crystal, space group, system, functional, result
4H-SiC, -, "complex formed by F on the C site and a Si-on-C antisite, 4H polytype, charge 0, spin 1/2, on the quasi-cubic site of C and the quasi-cubic site of C, about C1 symmetry, nucleus: C with 4 Si at 1.86 to 1.89 Å, 4.98 Å from the atom with the most spin", HSE06, isotropic ¹³C hyperfine coupling constant 25.1 MHz; ¹³C anisotropic hyperfine parameter b (A∥ = a + 2b) 1.94 MHz; local spin population from Voronoi analysis 0.021 electrons; local s-channel spin population (PAW-sphere projection) 0.004 electrons; spin-up minus spin-down p occupation in the atom's PAW sphere 0.010 electrons
C, Fd-3m, "Os on C's site, charge -1, spin 1/2, about C3v symmetry, nucleus: C with 3 C at 1.49 to 1.52 Å and 1 Os at 1.85 Å, 1.85 Å from the atom with the most spin, mean of 3 alike", PBEsol on HSE06 geometries, isotropic ¹³C hyperfine coupling constant 1.14 MHz; ¹³C anisotropic hyperfine parameter b (A∥ = a + 2b) 2.27 MHz; local spin population from Voronoi analysis 0.030 electrons